At the r2SCAN on r2SCAN+rVV10 geometries level, the adsorbed product of the step HfCl4 → HfCl3* + Cl* on bare β-Ga2O3(010) (coverage 0.73 per nm²) (remark: the surface is metastable, as it has a lower form; the product may have lower forms) shows a shift of the vacuum level by the adsorbate (relative to the adsorbate-free surface) of -0.01 eV. At the DFT (r2SCAN) level, an O atom (bonded to 3 Ga; to 3 Ga and 1 Zn without the defect; 3.17 Å from the defect) at interstitial H (charge -1; as H on metal; nearest metals Zn at 1.7 Å, Zn at 1.8 Å, Zn at 1.9 Å, Ga at 3.1 Å and Ga at 3.5 Å) in amorphous Ga-Zn oxide (Ga:Zn = 2:1) (remark: not checked against measurements; a learned potential made the glass; usually not the lowest form at this charge; includes a lasting rearrangement of the glass; without the cell's charged background, about 0.2 eV higher per unit of positive charge; with the core hole its sign may differ) shows an initial-state O 1s binding-energy shift (relative to its element's mean in the defect-free film) of -0.28 eV and an initial-state O 1s binding-energy shift (relative to the same atom without the defect) of -0.34 eV. According to DFT (r2SCAN), the Σ21 (541)[-111] symmetric tilt grain boundary in diamond-cubic Si (remark: not checked against measurements; may depend on the cell's size) has a grain boundary energy of 0.580 J/m² and an excess volume per area of 0.02 Å. According to r2SCAN+rVV10, a free-standing (110) film of 10 cation layers cut from zinc blende (F-43m) GaN (Miller indices referred to a 4.5 × 4.5 × 4.5 Å cell, clean surface) (remark: not checked against measurements) has a spacing between cation layers 1 and 2 (counted from the surface, mean of both faces) of 1.341 Å, a spacing between cation layers 2 and 3 (counted from the surface, mean of both faces) of 1.654 Å, a spacing between cation layers 3 and 4 (counted from the surface, mean of both faces) of 1.571 Å, a spacing between cation layers 4 and 5 (counted from the surface, mean of both faces) of 1.597 Å and a spacing between cation layers 5 and 6 (counted from the surface, mean of both faces) of 1.587 Å. At the DFT (r2SCAN) level, wurtzite GaN containing 8.33 at.% lutetium relative to total cations ((0001) film, equibiaxial strain -2%, one SQS realization, cell contents Ga44Lu4N48) (remark: not checked against measurements) shows a lattice constant a of 3.164 Å and a lattice constant c of 5.281 Å. According to a mean-field microkinetic model on r2SCAN+rVV10//rev-vdW-DF2 (worse than guessing on published processes), thermal ALD of IrSi on Si-terminated IrSi(011) (axes b < a < c) from IrCp(CO)2, then SiH4, then H2 (doses: 10 Pa for 2 s then 100 Pa for 10 s then 100 Pa for 10 s, with 5 s purges) (remark: this model missed its lab check; growth from the precursor alone may be false; the precursor already loosens a ligand as it lands; the model has no sink for the precursor's carbon, so any that stays limits growth; self-limited growth, off the film's composition, with solid SiC favoured) has a net Ir growth per cycle (400 °C) of 3.6 atoms/nm² and a net Si growth per cycle (400 °C) of 6.0 atoms/nm². According to hybrid DFT (HSE06), oxygen vacancy (V_O) close to the interface between amorphous Al2O3 and amorphous InGaZnO4 (layer: amorphous InGaZnO4, distance from interface 1: 6.4 Å, bonded atoms: 2 In + 2 Zn) (remark: one site in one model; shallow levels aren't counted; the defect moves or rebonds away from this site; a lower structure may be missing) has a stable charge across the gap of amorphous InGaZnO4 of 2 e. According to TASK, a regular near-interfacial C-C bond in SiO2-on-4H-SiC model 4 (polar basal planes) (1.1 Å into the 4H-SiC from interface 1, the Si face, (0001), of 4H-SiC against SiO2, at a site bonded to 1 C + 3 Si) (remark: one site in one model; one charge is only metastable; the defect moves or rebonds away from this site; the same calculation in HSE06 missed its lab check) has a transition level above valence band of 4H-SiC (+2/0) of -0.44 eV and a transition level above valence band of 4H-SiC (+1/0) of -1.63 eV. At the hybrid DFT (HSE06) level, Rh_Mo point defect in suspended monolayer 2H-MoS2 (remark: such values missed their lab check) shows a transition level above valence band (0/-1) of 1.62 eV, a transition level below conduction band (0/-1) of 0.60 eV and a transition level relative to the vacuum level (0/-1) of -4.76 eV. At the PBE0-D3(BJ)//ωB97X-D3(BJ) level, H atom loss from gaseous BH2(OH2) to form BH(OH2) (remark: not checked against measurements; a structure keeps a stray imaginary mode; the neutral has a lower form) shows a bond dissociation energy at 0 K of 3.90 eV. At the scalar-relativistic LDA level, the Sc + Sb system (two neutral atoms in free space) (lowest electronic state found, relative to the separated-atom limit) (remark: not checked against measurements) shows an interaction energy (0.6 Å apart) of 1029.3 eV, an interaction energy (0.7 Å apart) of 600.7 eV, an interaction energy (0.8 Å apart) of 374.2 eV, an interaction energy (0.9 Å apart) of 244.9 eV, an interaction energy (1 Å apart) of 164.3 eV and an interaction energy (1.1 Å apart) of 110.7 eV. At the HSE06 on r2SCAN geometries level, an O atom (bonded to 1 In, 1 Ga and 1 Zn; to 1 In, 1 Ga and 2 Zn without the defect; 2.41 Å from the defect) at an O vacancy holding one H (charge -1; as H on metal; the missing O was bonded to 1 In, 1 Ga and 2 Zn; nearest metals Ga at 1.7 Å, Zn at 1.9 Å, In at 2.4 Å, Zn at 2.5 Å and Ga at 3.5 Å) in non-crystalline InGaZnO4 formed by cooling at 3 kelvin per picosecond (remark: such values missed their lab check; a learned potential made the glass; it may ionize in a larger cell; metals trap two of the electrons, and in HSE06 such forms are almost never as stable as charge +1) shows a quadrupole coupling C_Q of ¹⁷O of -2.98 MHz.